Compound & Symmetry & Theory & Formation energy from the elements [eV atom⁻¹] \\
\hline
SrAuBi & I41md & r2SCAN & -0.8 \\